Calculated properties

With DFT (LDA), we obtain for the polar Pca2₁ phase of ZrO2 with 6.25 cat.% Co and compensating vacancies on 3.12% of O sites (0 GPa, one Zr30Co2O62 quasirandom supercell, lowest of the unconstrained ferroelectric switching paths found, 32 formula units) (remark: not checked against measurements; its saddle is one of uniform reversal) a switching barrier of 16.4 meV per formula unit.

With r2SCAN+rVV10, we obtain for the polar Pca2₁ phase of Hf0.5Zr0.5O2 with 6.25 cat.% Dy and compensating vacancies on 1.56% of O sites (zero stress, one Hf15Zr15Dy2O63 SQS supercell, coherent switching path through the t-phase) (remark: not checked against measurements) a switching barrier of 47.2 meV per formula unit, an energy of the reversed state relative to the start, with the dopants left in place of 17.9 meV per formula unit and a spontaneous polarization (half the charge switched along c) of 48.8 μC/cm².

Calculations on the polar Pca2₁ phase of Hf0.5Zr0.5O2 with 6.25 cat.% Sm and compensating vacancies on 1.56% of O sites (zero stress, one Hf15Zr15Sm2O63 SQS supercell, coherent switching path through the t-phase) with DFT (PBEsol) (remark: not checked against measurements; the tetragonal structure is distorted) yield a switching barrier of 49.3 meV per formula unit, an energy of the reversed state relative to the start, with the dopants left in place of 23.9 meV per formula unit and a spontaneous polarization (half the charge switched along c) of 48.9 μC/cm².

With DFT (r2SCAN), we obtain for polar orthorhombic (Pca21) Hf0.5Zr0.5O2 with Ca on 9.38% of the cation sites and compensating vacancies on 4.69% of the O sites (stress-free, one quasi-random Zr15Hf14Ca3O61 cell, uniform polarization reversal with oxygen crossing the cation planes, through Pbcm) (remark: not checked against measurements; a more distorted form of the stress-free polar phase is lower) a switching barrier of 133.9 meV per formula unit, an energy of the reversed state relative to the start, with the dopants left in place of -8.1 meV per formula unit and a spontaneous polarization (half the charge switched along c) of 72.2 μC/cm².

With DFT (r2SCAN), we obtain for wurtzite-type GaN with calcium substituted on 4.17% and titanium on 4.17% of the cation sites (0 GPa, one Ga44Ca2Ti2N48 quasirandom supercell, lowest of the unconstrained ferroelectric switching paths found, 48 formula units) (remark: not checked against measurements) a switching barrier of 101.9 meV per formula unit.

Calculations on the polar Pca2₁ phase of Hf0.5Zr0.5O2 with 6.25 cat.% Al and compensating vacancies on 1.56% of O sites ((111) film, 0% biaxial strain, Hf15Zr15Al2O63 SQS cell, homogeneous polarization switching via the tetragonal phase) with r2SCAN+rVV10 (remark: not checked against measurements; the tetragonal structure is distorted) yield a switching barrier of 49.2 meV per formula unit, an energy of the reversed state relative to the start, with the dopants left in place of 37.6 meV per formula unit, a spontaneous polarization (half the charge switched along c) of 42.8 μC/cm² and a spontaneous polarization (normal to the film) of 25.0 μC/cm².

With HSE06 on r2SCAN+rVV10 geometries, we obtain for Ge-substituted Pca2₁ Hf0.5Zr0.5O2, 6.25% of cation sites ((111) film, equibiaxial strain 0%, one SQS realization (Hf15Zr15Ge2O64), lowest unconstrained path found for polarization switching in 32 f.u.) (remark: not checked against measurements; the saddle is unconfirmed) a switching barrier of 13.2 meV per formula unit.

With HSE06 on r2SCAN+rVV10 geometries, we obtain for O-deficient orthorhombic Pca2_1 Hf0.5Zr0.5O2 with uncompensated vacancies on 1.56% of the O sites ((001) film, equibiaxial strain -2%, one SQS realization (Hf16Zr16O63), lowest unconstrained path found for polarization switching in 32 f.u.) (remark: not checked against measurements; the path passes a structure below both polar states; a path that begins at a vacancy wasn't tried) a switching barrier of 35.1 meV per formula unit.

Calculations on wurtzite-type AlN with lanthanum substituted on 8.33% of the cation sites ((0001) film, equibiaxial strain +1%, one SQS realization (Al44La4N48), lowest unconstrained path found for polarization switching in 48 f.u.) with DFT (LDA) (remark: not checked against measurements) yield a switching barrier of 61.9 meV per formula unit.

Calculations on polar orthorhombic (Pca21) Hf0.5Zr0.5O2 with Ge on 3.12% of the cation sites and uncompensated vacancies on 1.56% of the O sites (stress-free, one quasi-random Zr16Hf15GeO63 cell, uniform polarization reversal with the polar and spacer layers swapping roles) with DFT (r2SCAN) (remark: not checked against measurements; another path to the same state is lower) yield a switching barrier of 73.0 meV per formula unit.

With DFT (PBEsol), we obtain for the polar Pca2₁ phase of HfO2 with 12.5 cat.% La and 12.5 cat.% Nb (zero stress, one Hf24La4Nb4O64 SQS supercell, coherent switching path through the t-phase) (remark: not checked against measurements) a switching barrier of 26.2 meV per formula unit, an energy of the reversed state relative to the start, with the dopants left in place of -8.7 meV per formula unit and a spontaneous polarization (half the charge switched along c) of 50.1 μC/cm².

Calculations on the polar Pca2₁ phase of Hf0.5Zr0.5O2 with 6.25 cat.% La and compensating vacancies on 1.56% of O sites ((001) thin film, in-plane biaxial strain -2%, one Hf15Zr15La2O63 quasirandom supercell, homogeneous ferroelectric switching along the Pbcm path in which O²⁻ penetrates the cation planes) with DFT (PBEsol) (remark: not checked against measurements) yield a switching barrier of 129.9 meV per formula unit, an energy of the reversed state relative to the start, with the dopants left in place of 4.0 meV per formula unit and a spontaneous polarization (half the charge switched along c) of 64.8 μC/cm².

With DFT (LDA), we obtain for wurtzite-type ZnO with lithium substituted on 8.33% and indium on 8.33% of the cation sites (stress-free, single Zn40Li4In4O48 special quasirandom structure, collective polarization reversal through the hexagonal-BN-like intermediate) (remark: not checked against measurements) a switching barrier of 78.6 meV per formula unit, an energy of the reversed state relative to the start, with the dopants left in place of 0.2 meV per formula unit and a spontaneous polarization (half the charge switched along c) of 82.1 μC/cm².

With DFT (r2SCAN), we obtain for polar orthorhombic Hf0.75Zr0.25O2 (space group Pca2₁) (0 GPa, one Hf24Zr8O64 quasirandom supercell, lowest of the unconstrained ferroelectric switching paths found, 32 formula units) (remark: not checked against measurements) a switching barrier of 63.3 meV per formula unit.

Calculations on polar orthorhombic HfO2 (space group Pca2₁) ((011) film, -3% biaxial strain, homogeneous switching with exchange of the polar and spacer layers) with DFT (LDA) (remark: not checked against measurements) yield a switching barrier of 57.2 meV per formula unit and a spontaneous polarization (half the charge switched along c) of 62.0 μC/cm².

With DFT (LDA), we obtain for HfO2 in the polar orthorhombic Pca2_1 structure with La replacing 3.12% and Al replacing 3.12% of the cations, charge-balanced by vacancies on 1.56% of the O sites (zero stress, one Hf30LaAlO63 SQS supercell, coherent switching path through the t-phase) (remark: not checked against measurements; the tetragonal structure is distorted) a switching barrier of 50.4 meV per formula unit, an energy of the reversed state relative to the start, with the dopants left in place of 24.9 meV per formula unit and a spontaneous polarization (half the charge switched along c) of 51.3 μC/cm².

Calculations on wurtzite-type GaN with strontium substituted on 8.33% and zirconium on 8.33% of the cation sites (0 GPa, one Ga40Sr4Zr4N48 quasirandom supercell, lowest of the unconstrained ferroelectric switching paths found, 48 formula units) with DFT (LDA) (remark: not checked against measurements) yield a switching barrier of 92.6 meV per formula unit.

With DFT (PBEsol), we obtain for polar orthorhombic (Pca21) HfO2 with Ba on 3.12% of the cation sites and compensating vacancies on 1.56% of the O sites ((111) film at +3% biaxial strain, one quasi-random Hf31BaO63 cell, uniform polarization reversal with oxygen crossing the cation planes, through Pbcm) (remark: not checked against measurements) a switching barrier of 171.6 meV per formula unit, an energy of the reversed state relative to the start, with the dopants left in place of 0.0 meV per formula unit and a spontaneous polarization (half the charge switched along c) of 73.3 μC/cm².

With DFT (LDA), we obtain for wurtzite Al0.75Sc0.25N with compensating vacancies on 4.17% of the cation sites and compensating vacancies on 4.17% of the N sites (stress-free, one quasi-random Al34Sc12N46 cell, uniform polarization reversal through the layered hexagonal structure) (remark: not checked against measurements) a switching barrier of 45.9 meV per formula unit and an energy of the reversed state relative to the start, with the dopants left in place of 3.0 meV per formula unit.

With DFT (LDA), we obtain for wurtzite-type GaN with calcium substituted on 16.7% and hafnium on 16.7% of the cation sites (0 GPa, one Ga32Ca8Hf8N48 quasirandom supercell, lowest of the unconstrained ferroelectric switching paths found, 48 formula units) (remark: not checked against measurements) a switching barrier of 76.7 meV per formula unit.

Calculations on the polar Pca2₁ phase of HfO2 with 3.12 cat.% Ca and compensating vacancies on 1.56% of O sites ((111) film, +1% biaxial strain, Hf31CaO63 SQS cell, homogeneous polarization switching via the tetragonal phase) with DFT (LDA) (remark: not checked against measurements; the tetragonal structure is no minimum here, so the path may pass by others) yield a switching barrier of 54.2 meV per formula unit, an energy of the reversed state relative to the start, with the dopants left in place of 13.1 meV per formula unit and a spontaneous polarization (half the charge switched along c) of 50.1 μC/cm².

Calculations on wurtzite Al0.83Sc0.17N with La on 8.33% of the cation sites (stress-free, one quasi-random Al36Sc8La4N48 cell, uniform polarization reversal through the layered hexagonal structure) with HSE06 on r2SCAN+rVV10 geometries (remark: not checked against measurements) yield a switching barrier of 205.4 meV per formula unit.

With DFT (LDA), we obtain for wurtzite-type AlN with calcium substituted on 25% and zirconium on 25% of the cation sites (0 GPa, one Al24Ca12Zr12N48 quasirandom supercell, lowest of the unconstrained ferroelectric switching paths found, 48 formula units) (remark: not checked against measurements) a switching barrier of 23.1 meV per formula unit.

Calculations on wurtzite-type GaN with lanthanum substituted on 16.7% of the cation sites (uniform switching path through layered-hexagonal, (0001) film, ε_biax = -3%, one quasirandom Ga40La8N48 cell) with r2SCAN+rVV10 (remark: not checked against measurements) yield a switching barrier of 467.5 meV per formula unit, an energy of the reversed state relative to the start, with the dopants left in place of 11.8 meV per formula unit and a spontaneous polarization (half the charge switched along c) of 133.6 μC/cm².